First-principles data

Calculations on an O atom (bonded to 4 In; 2.97 Å from the defect) at an O vacancy (charge 0; the missing O was bonded to 2 In and 1 Ga; nearest metals In at 2.4 Å, In at 2.5 Å, Ga at 3.1 Å, Ga at 3.4 Å and In at 3.5 Å) in a-InGaZnO4 at a low density of 5.24 g/cm³ with LAK on r2SCAN geometries (remark: such values missed their lab check; a learned potential made the glass) yield a ¹⁷O QCC (C_Q) of -2.44 MHz.